First-principles data

PBE+D3(BJ) run on B2NP (#187), at a pressure of 1 GPa finished: volume = 13 Å³/atom
DFT (PBEsol) run on Ba2TiTaO6 (P4/mmm), -3% biaxial strain in the (110) plane finished: lattice constant a = 5.690 Å, lattice constant c = 3.923 Å, density = 7.848 g/cm³, mean distance to the nearest neighbour = 2.136 Å, shortest distance from O to its first shell of neighbours = 1.951 Å, longest distance from O to its first shell of neighbours = 2.088 Å
DFT (PBEsol) run on ordered Sc0.4In0.2Al0.4N (#166), under uniaxial strain of +2% in the [0001] direction finished: lattice constant a = 3.079 Å, lattice constant c = 38.30 Å, density = 5.207 g/cm³, mean distance to the nearest neighbour = 2.166 Å, shortest distance from Sc to its first shell of neighbours = 2.199 Å, longest distance from Sc to its first shell of neighbours = 2.224 Å
DFT (PBEsol) run on TaWCo6 (#187), biaxially strained by +1.5% in the (11-20) plane, cell otherwise fixed finished: theoretical band gap = 0.0 eV
DFT (PBE) run on HfZr2SiO8 (#82), at a pressure of 15 GPa finished: change in volume = -6.053 %
DFT (r2SCAN) run on BaFe2HfO6 (#123) finished: density of states within about 0.2 eV of the Fermi level = 0.432 states/eV per atom, spin polarisation near the Fermi level = -60.71 %, largest spin moment on one atom = 3.534 μB
DFT (PBE) run on L21 Ni2MnGa finished: density of states within about 0.2 eV of the Fermi level = 0.659 states/eV per atom, mean Fermi velocity = 4.346 10⁵ m/s, spin polarisation near the Fermi level = -34.23 %, largest spin moment on one atom = 3.597 μB; vs expt.: ordered moment = 2.74 μB (L2_1, for Mn, extrapolated to 0 K, polarised neutron scattering)
DFT (r2SCAN) run on WTi3Si3Ge (#6), biaxially strained by +2.4% in the (001) plane, cell otherwise fixed finished: theoretical band gap = 0.0 eV